Task: estimate the PBEsol result for the zirconium titanium vanadium oxide Zr2Ti3VO2 (space group #44).
Answer: average bond length from V to its 2 closest atoms 2.048 Å

Q: What does PBEsol give for YVOSe2 (space group C2/m)?
A: The average bond length from V to its 2 closest atoms is 2.245 Å.

Q: What does PBEsol give for the zinc vanadium oxide ZnV2O6 (space group #5)?
A: The average bond length from V to its 2 closest atoms is 1.655 Å.